Simulation summary

Calculations on YIr3Sn2 (Pmmn) with r2SCAN meta-GGA yield a formation energy per atom of -0.5 eV atom⁻¹.

Calculations on the (10-14) surface of SrNdAlGeO6 (R3) with r2SCAN meta-GGA yield a surface energy per unit area of 1.5 J/m2.

With r2SCAN+U, we obtain for WSi2O6 (Pbcn) a formation energy per atom of -2.7 eV atom⁻¹.

With r2SCAN meta-GGA, we obtain for Ta₄₁Sb₆Se₁₀ (No. 5) a mean atomic volume of 20 A^3/atom.

With r2SCAN meta-GGA, we obtain for the (112̄0) Ba₃Sr₃Lu₂Ir₂O₁₂ surface (No. 155) a surface energy per unit area of 0.9 J/m2.

With r2SCAN meta-GGA, we obtain for the (111) pyrochlore Lu₂Pt₂O₇ surface (remark: may be polar) a surface energy per unit area of 1.8 J/m2.

With r2SCAN+rVV10, we obtain for the (310) Zr₃TiO surface (No. 221) a surface energy per unit area of 2.1 J/m2.

With r2SCAN meta-GGA, we obtain for KMgBi (No. 129) a K_0 of 22 GPa.

Calculations on Ta₂WMo₂O₁₄ (No. 166) with r2SCAN+rVV10 yield a density of 5.64 g/cm^3 and an atomization energy per atom of 6.55 eV atom⁻¹.

Calculations on Li₆TeS₂ (No. 71) with DD-RSH-CAM yield a bandgap calculated with the DD-RSH-CAM functional of 4.08 eV.

With r2SCAN meta-GGA, we obtain for the (101̄0) ReIr₃ surface (No. 194) a surface energy per unit area of 2.9 J/m2.

Calculations on Zr15V2W31O128 (R3) with r2SCAN meta-GGA yield a density of 4.96 g/cm^3, an energy relative to the most stable decomposition products of 59 meV per atom and an atomization energy per atom of 6.64 eV atom⁻¹.

Calculations on the (110) Li₂PdAl surface (No. 131) with r2SCAN meta-GGA yield a surface energy per unit area of 1.1 J/m2.

With band alignment (HSE06, as a correction to r2SCAN+rVV10), we obtain for the (010) Cs₃TlW₂S₈ surface (No. 7) (against: water) a CBM energy above the H⁺/H₂ level at pH 7 (HSE06) of 0.80 eV, a HSE06 driving force for water oxidation at pH 7 of 0.85 eV and a minimum HSE06 band-edge margin of the lowest-energy surface for straddling the water redox potentials at neutral pH of 0.80 eV.

Calculations on Ca₇MnTaW₇O₃₂ (No. 1) with r2SCAN+U+rVV10 yield a formation energy per atom of -2.8 eV atom⁻¹.

Calculations on antiperovskite Ca₃SnO with HSE06 hybrid DFT yield a calculated bandgap energy of 0.4 eV.